Simulation summary

Formula & Symmetry & Case & Theory & Remark & Enthalpy relative to the Fm-3m phase [meV/atom] \\
\hline
ScPb2TaO6 & I4/m, No. 87 & at a pressure of 6 GPa & optB88-vdW & doubtful: it includes the strain energy of another functional's geometry & -23.13 \\